Calculated properties

Formula, Symmetry, Case, Theory, Remark, Result
hafnium zirconate, "Pc, No. 7", "O vacancy neighboring a Ga-on-Hf substitution, polar o-phase, (001) planes stacked Hf/Zr/Hf/Zr, q = -3, O site with 2 × d(Hf–O) of 2.04–2.14 Å and 1 × d(Zr–O) of 2.17 Å", r²SCAN, such values missed their lab check, "defect-induced change in the 1s binding energy of one oxygen atom 2.1 Å from the center of the defect (initial-state model, relative to the perfect crystal) -0.24 eV; defect-induced change in the 1s binding energy of one oxygen atom 2.3 Å from the center of the defect (initial-state model, relative to the perfect crystal) -0.47 eV; initial-state O 1s core-level binding-energy shift relative to the perfect crystal (single atom 2.8 Å from the defect center, lower value of the 2 inequivalent sites at that distance) -0.98 eV; initial-state ΔE_B(O 1s) w.r.t. perfect crystal (one atom at r = 2.8 Å from defect center, higher-valued of 2 site types at this r) -0.89 eV; defect-induced change in the 1s binding energy of one oxygen atom 3.0 Å from the center of the defect (initial-state model, relative to the perfect crystal) -0.25 eV; initial-state O 1s core-level binding energy shift relative to pristine bulk for an atom 3.2 Å from the defect center (3rd highest value among 3 inequivalent site types at that distance) -1.00 eV"
monoclinic ZrO2, P21/c, "Ga on Zr's site next to Ge on Zr's site, charge -1", r²SCAN, such values missed their lab check, "defect-induced change in the 1s binding energy of one oxygen atom 7.0 Å from the center of the defect (initial-state model, relative to the perfect crystal) -0.26 eV"
cubic Y2O3, Ia-3, "Al on Y's site next to Zr on Y's site, charge +1, on the Y site with 6 O at 2.28 Å and the Y site with 6 O at 2.25 to 2.33 Å", r²SCAN, such values missed their lab check, "defect-induced change in the 1s binding energy of one oxygen atom 1.6 Å from the center of the defect (initial-state model, relative to the perfect crystal) 0.17 eV; defect-induced change in the 1s binding energy of one oxygen atom 1.7 Å from the center of the defect (initial-state model, relative to the perfect crystal) 0.08 eV; initial-state E_B(defective) − E_B(pristine) for O 1s, averaged over 2 atoms 2.5 Å from the defect center 0.50 eV; defect-induced change in the 1s binding energy of one oxygen atom 2.8 Å from the center of the defect (initial-state model, relative to the perfect crystal) 0.48 eV; defect-induced change in the 1s binding energy of one oxygen atom 2.9 Å from the center of the defect (initial-state model, relative to the perfect crystal) 0.49 eV; defect-induced change in the 1s binding energy of one oxygen atom 3.1 Å from the center of the defect (initial-state model, relative to the perfect crystal) 0.42 eV"